Calculated properties

Within r2SCAN, sigma-9 (114)[1-10] symmetric tilt grain boundary in bcc W containing Co (area per solute atom of 0.85 nm²) (remark: this method missed its lab check) is found to have a segregation energy from a substitutional site in bulk W (negative if bound) (most stable site) of -1.30 eV.
Within r2SCAN, Si at the W(001)/TiN(001) coincidence interface (energetically preferred interstitial site, solute coverage of one atom per 0.80 nm², surface unit cells matched 8:9, relative rotation 45°, -0.2% and -0.2% strain on TiN) (remark: not checked against measurements; an idealized interface, with no sites tried inside the TiN) is found to have a segregation energy from a substitutional site in bulk W (negative if bound) of -1.90 eV.